DFT results

compound & symmetry & case & theory & remark & largest shift of a host atom [Å] \\
\hline
Sn2F3Cl & P213 & neutral Cl interstitial, 24-atom cell & HSE06 & - & 0.582 \\
Pb$_2$CdSSe$_2$ & I4mm & neutral lead self-interstitial (Pb$_{i}$), supercell of 30 atoms & r2SCAN & - & 0.669 \\
In5Al3As6Sb2 & P1 & neutral Sb interstitial, 32-atom cell & r2SCAN & doubtful: the cell, or its vacuum, may be too small for this result & 1.456 \\
CaAl2Si2 & P63/mmc & neutral Al interstitial, 30-atom cell & r2SCAN & - & 0.146 \\
YInSe3 & P3m1 & neutral H interstitial, 35-atom cell & r²SCAN+D3(BJ) & - & 2.455 \\
InAl$_2$NP$_2$ & I$\bar{4}$m2 & neutral interstitial lithium (Li$_{i}$), supercell of 30 atoms & r2SCAN & - & 0.228 \\
Sr$_3$AlO & Pm$\bar{3}$m & neutral interstitial hydrogen (H$_{i}$), supercell of 40 atoms & r2SCAN & - & 0.087 \\
Ga$_2$Al & P4/mmm & neutral aluminum self-interstitial (Al$_{i}$), supercell of 54 atoms & r2SCAN & - & 0.227 \\